[mBEEF] K2ScBiTe4 (space group P2/m, monoclinic): mean electron effective mass = 0.27 electron masses
[rVV10] Sn3GeS2Se6 (space group P3m1, trigonal), +2.4% uniaxial deformation along [1-100] (remark: without LO-TO splitting): highest zone-center phonon frequency = 286 cm⁻¹
[HSE06] Ba3NbSn2O9 (space group P-3m1, trigonal): lowest optical phonon at the zone centre (negative if imaginary) = -76.87 cm⁻¹
[PBEsol] SiSn (space group P63mc, hexagonal) (remark: without LO-TO splitting): highest zone-center phonon frequency = 347 cm⁻¹